Simulation summary

Compound  Space group  Theory  Reciprocal of the direction-averaged inverse hole effective mass [m0]
NaCaSb  No. 129  LDA (VWN)  1.813